Simulation summary

Crystal, Space group, System, Method, Remark, Isotropic ³⁵Cl hyperfine coupling a [MHz], Axial ³⁵Cl hyperfine coupling b (A∥ = a + 2b) [MHz]
monoclinic ZrO2, P21/c, "Cl on O's site next to N on O's site, charge -1, spin 1/2, on the O site with 4 Zr at a mean 2.21 Å and the O site with 3 Zr at a mean 2.09 Å, about C1 symmetry, nucleus: Cl with 3 Zr at 2.42 to 2.63 Å, 2 O at 2.63 to 2.69 Å and 1 N at 2.70 Å, part of the defect, 2.42 Å from the atom with the most spin", PBEsol on HSE06 geometries, the isotropic part lacks core polarization; in a test radical the isotropic part was over 25% off the all-electron value, -2.29, -0.34
alpha-Al₂O₃, -, "Cl substituting for O complexed with Cl substituting for O, charge +1, spin 1/2, about C1 symmetry, nucleus: Cl with 3 Al at 2.13 to 2.31 Å, part of the defect, 2.79 Å from the atom with the most spin", PBEsol on HSE06 geometries, this charge is never the stable one; the isotropic part lacks core polarization; in a test radical the isotropic part was over 25% off the all-electron value, 4.97, 0.16